transition-state theory on optB88-vdW//r2SCAN+rVV10 gives the reaction SiH4 → SiH3* + H* (opening one of the surface's Si-Si bonds) on (110) face of silicon in which every outermost atom carries one hydrogen atom (cell footprint 1.25 nm², gas pressure set to 10 Pa) (remark: r2SCAN+rVV10 missed its lab check on sticking probabilities; the product can fall back, so it assumes a further step that takes 1 s; with estimated vibrations) a lg(r_net / s⁻¹) per site, competing pathways excluded, T = 150 °C of -26.7, a lg(r_net / s⁻¹) per site, competing pathways excluded, T = 250 °C of -21.3, a lg(r_net / s⁻¹) per site, competing pathways excluded, T = 350 °C of -19.0 and a lg(r_net / s⁻¹) per site, competing pathways excluded, T = 450 °C of -18.0. transition-state theory with Eckart tunneling on ωB97M-V//ωB97X-D3(BJ) gives the gas-phase reaction SiCl(CH3)3 + cyclo[OSiH2OSiH2OSiH2OSiH2] → Si(CH3)3(OSiH2OSiH2OSiH2OSiH2Cl) (second reactant: a molecular model of a siloxane ring of four Si; surface modeled: silica) (remark: not checked against measurements) a common logarithm of the limiting high-pressure reaction probability per collision at 100 °C of -25.5, a common logarithm of the limiting high-pressure reaction probability per collision at 200 °C of -21.5, a common logarithm of the limiting high-pressure reaction probability per collision at 300 °C of -18.9 and a common logarithm of the limiting high-pressure reaction probability per collision at 400 °C of -17.0. r2SCAN+rVV10//rev-vdW-DF2 gives the reaction Cu(hfac)(vtms)* → Cu(CF3C(O)CC(CF3)O)(vtms)* + H* on Al-terminated θ-CuAl2(001) (hfac: hexafluoroacetylacetonate, vtms: vinyltrimethylsilane, SiC5H12) (remark: the same calculation in rev-vdW-DF2 missed its lab check; it probably has a faster way to split) an activation energy (Ea) relative to the adsorbed reactant state of 1.69 eV and a transition-state energy relative to the gas-phase reactant of -1.86 eV. r2SCAN+rVV10 gives Al(NMe2)3 adsorbed on α-cristobalite SiO2(101) with 4.9 single silanols per nm² (undissociated, 0.61 molecules/nm²) (remark: at best metastable, as a reacted form is lower in r2SCAN+rVV10) a net charge of the adsorbed species by Bader partitioning of 0.21 e and a change in vacuum level on adsorption of -0.41 eV. r2SCAN meta-GGA gives an O atom (bonded to 2 Ga and 2 Zn at 1.84 to 2.11 Å) in amorphous phase of InGaZnO4 (270 K/ps quench) (quenched structure 2, no defects) (remark: such values missed their lab check; a learned potential made the glass; the sign means little, as η is near 1) a ¹⁷O NMR quadrupolar coupling parameter C_Q of -2.49 MHz and a ηQ of 0.91. harmonic transition-state theory on r2SCAN+rVV10//rev-vdW-DF2 gives the reaction NH3* → NH2* + H* on Ru(0001) precovered with 1.9 chd per nm² (1.59 nm² cell, chd: 1,3-cyclohexadiene) (remark: the same calculation in rev-vdW-DF2 missed its lab check on clean surfaces' barriers) a log10 of the forward rate constant in s⁻¹ at 200 °C of 1.7, a log10 of the forward rate constant in s⁻¹ at 300 °C of 3.7, a log10 of the forward rate constant in s⁻¹ at 400 °C of 5.2 and a log10 kb (s⁻¹ per site, unit coverages) at 300 °C of 0.1. HSE06 on r2SCAN geometries predicts that an O atom (bonded to 1 In and 2 Ga; 3.19 Å from the defect) at an O vacancy (charge +2; the missing O was bonded to 2 In and 2 Zn; nearest metals In at 2.4 Å, Zn at 2.7 Å, In at 2.8 Å, Zn at 3.2 Å and In at 3.6 Å) in a-InGaZnO (In:Ga:Zn = 2:1:2) (remark: such values missed their lab check; a learned potential made the glass; includes a lasting rearrangement of the glass) has a ¹⁷O NMR quadrupolar coupling parameter C_Q of 4.40 MHz. RPBE ΔSCF on r2SCAN+rVV10 geometries predicts that a surface Ni atom (bonded to 4 Si, and to Si of the adsorbate; level with the adsorbate-free surface's top heavy atom) beside reacted SiCl2 (split into ClSi (on Ni and Si) and Cl (on Si)) on clean NiSi(010) surface (indexed in Pnma with b as the shortest axis) (coverage 0.89 × 10¹⁴ cm⁻²) (remark: its lab check passed, but had no case like this; the thin slab distorts; the surface is metastable, as it has a lower form; other products may be lower) has a ΔEB(Ni 2p3/2) relative to the substrate line of -0.42 eV. scalar-relativistic CCSD(T) gives the K–K pair (neutral atoms, isolated) (lowest-energy state found, with respect to the isolated atoms) (remark: not checked against measurements) an energy relative to the separated atoms at R = 1.1 Å of 70.95 eV, an energy relative to the separated atoms at R = 1.2 Å of 51.65 eV, an energy relative to the separated atoms at R = 1.3 Å of 37.70 eV, an energy relative to the separated atoms at R = 1.4 Å of 27.65 eV, an energy relative to the separated atoms at R = 1.5 Å of 20.20 eV and an energy relative to the separated atoms at R = 1.6 Å of 14.65 eV. r2SCAN+rVV10 gives the reaction Al-O + HF → Al-F + H-O of one molecule with one Al-O bond in Al2O3 with an amorphous structure (at one 1.85 Å bond picked for a low transition state, with the attacked Al bonded to 5 O, and the leaving O to 3 Al at angles of 92° and 145° to the bond, before the molecule comes) (remark: a learned potential made the glass) a partial charge of the attacked aluminum from Bader analysis of 2.51 e and a Bader charge on the leaving O atom of -1.66 e. CCSD(T)//ωB97X-D3(BJ) gives gaseous MoI (name: molybdenum monoiodide) (remark: not checked against measurements) an adiabatic electron affinity of 1.49 eV. r2SCAN-D4//PBE0-D3(BJ) gives the gas-phase reaction GaCpCl2 → GaCl2 + Cp (remark: not checked against measurements) a bond dissociation enthalpy (BDE) at 298 K of 246.0 kJ mol⁻¹. r2SCAN ΔSCF on r2SCAN+rVV10 geometries gives a Zr atom (in C9H17N2O3Zr; bonded to 2 N and 3 C, and to 2 O of the surface) of the adsorbed product of the step O-Zr(C5H5)(NMe2)2* + O3 → O-Zr(NMe2)2(C5H5O3)* (earlier: ZrCp(NMe2)3 binds at O-H and loses NMe2 as HNMe2) on hydroxylated monoclinic ZrO2(-111), with 4.5 bridging OH per nm² (coverage 0.75 per nm²) (remark: its lab check passed, but had no case like this; the product may have lower forms; less sure for a transition metal in a compound) a ΔEB(Zr 3d5/2) relative to the substrate line of -0.78 eV, an initial-state part of BE(Zr 3d5/2) − BE(substrate Zr 3d5/2) of -0.56 eV and a screening component of the substrate-referenced zirconium 3d5/2 binding-energy shift of -0.22 eV. RPBE//r2SCAN+rVV10 predicts that the reaction Ga* + 3 F* + 2 SiI4(g) → Ga vacancy + GaFI2(g) + 2 SiFI3(g) at a top Ga atom (originally bonded to 5 F) on fivefold site of GaF3(01-12) (surface area of 2.01 nm² per cell) (remark: r2SCAN+rVV10 missed its lab check on which materials etch) has an overall reaction energy per atom removed of 0.13 eV. HSE06 hybrid DFT gives the Ti-Ni-In compound Ti2Ni2In (P42/mnm, No. 136) (after r2SCAN structural relaxation) a ballistic-limit conductance per cross-sectional area, current crossing the (001) plane of 0.662 ×10¹⁵ S/m², a ballistic-limit conductance per cross-sectional area, current crossing the (100) plane of 0.324 ×10¹⁵ S/m², a ballistic-limit conductance per cross-sectional area, current crossing the (110) plane of 0.301 ×10¹⁵ S/m², a ballistic-limit conductance per cross-sectional area, current crossing the (101) plane of 0.552 ×10¹⁵ S/m² and a ballistic-limit conductance per cross-sectional area, current crossing the (111) plane of 0.499 ×10¹⁵ S/m². optB88-vdW//r2SCAN+rVV10 gives the reaction N-H* + SiH3Cl → N-SiH3* + HCl on a-Si2N2O with NH2, OH and NH surface densities of 1.7, 3.4 and 3.4 nm⁻² (A = 1.18 nm² per cell) (remark: not checked against measurements; its edge-sharing tetrahedra may be unusually reactive; one patch of a glass that a learned potential made; the slab has a lower form) a ΔEr for non-interacting reactants going to non-interacting products of 0.34 eV. RPBE//rev-vdW-DF2 gives the reaction AlCpI* → AlI* + (Cp)* on Al-terminated Al3Ti(110) an activation energy (Ea) relative to the adsorbed reactant state of 0.57 eV. ωB97M-V/SMD//B3LYP-D4 predicts that the first transition state in the aqueous cleavage of the Si-H bond of Si(OSiH3)3-H (a cluster model of silicon's native oxide) by OH⁻ with N(CH3)4⁺ (3 further explicit waters, etchant at 1 mol/L, its parts already together, associative path; at this point: Si-O forms) has a Si(central)–H(leaving) Wiberg index of 0.84, an IAO atomic charge at the Si centre of 1.65 e, a net atomic charge of the leaving H from IAO population analysis of -0.20 e and a WBI(Si–O, forming) of 0.13. r2SCAN meta-GGA predicts that F on O's site in a stack of monoclinic HfO2(010) between TiN(001) electrodes with 3.7 more O per nm² (10.0 Å from the electrode's outer plane at interface 1, in the monoclinic HfO2, at a site bonded to 3 Hf, 9.4×10¹³ per cm²) (remark: one site in one model) has an equilibrium defect charge state at the electrode's Fermi level of 1 e, a number of electrons the electrode gains from the defect, from Bader analysis of 0.58, a Bader charge of the F atom of -0.81 e and a length of the shortest bond formed by the F atom, with Hf of 2.16 angstrom. rev-vdW-DF2//r2SCAN+rVV10 gives the reaction PH2(tBu) → PH(tBu)* + H* (PH2(tBu) = (tert-butyl)phosphine) on bare Si0.5Ge0.5(100), with buckled dimers (p(2×2)) (1.22 nm² cell) (remark: r2SCAN+rVV10 missed its lab check on barriers; a lower path may exist; one random arrangement of the alloy) an activation barrier from the adsorbed state of 0.87 eV and an apparent barrier (transition state vs. separated reactants) of -0.65 eV. rev-vdW-DF2//r2SCAN+rVV10 gives hydroxylated β-Ga2O3(010), with 5.8 terminal OH and 5.8 bridging OH per nm², after replacing 8.7 OH per nm² by Cl (1.37 nm² cell) (remark: a rebuilt layer, which a real surface needn't reach) a shift of the vacuum level from the unmodified surface, relative to the potential deep in the slab of 1.58 eV. RPBE predicts that CaF2 (Fm-3m) (fluorite-type structure, in tension along [110], other stresses relaxed) (remark: the same calculation in r2SCAN missed its lab check; in r2SCAN an instability sets in before the peak) has a theoretical tensile strength, taken at the first true-stress peak of 7.30 GPa. HSE06-D3(BJ)//r2SCAN+rVV10 predicts that MoCl5 adsorbed on a full inhibitor layer of bis(dimethylamino)dimethylsilane (bound by SiMe2(NMe2)2 + 2 H* → SiC4H13N* + C2H7N; 2.0 per nm²), less one molecule per cell, on a-WO3 surface (4.1 OH nm⁻²) representing the native oxide of tungsten (A = 1.46 nm² per cell) (remark: not checked against measurements; one patch of a glass that a learned potential made) has a ΔE_ads for the molecularly adsorbed state (negative = stable) of -1.86 eV. HSE06 hybrid DFT gives nitrogen vacancy (V_N) in the vicinity of the Si4O5N2/Si(001) interface (layer: amorphous Si4O5N2, distance from interface 1: 3.4 Å, bonded atoms: 3 Si) (remark: one site in one model; shallow levels aren't counted; the defect moves or rebonds away from this site; includes a wider rearrangement of the stack) a stable charge state at the Si VBM of 1 e and a charge state of lowest formation energy at the Si conduction band minimum of -1 e.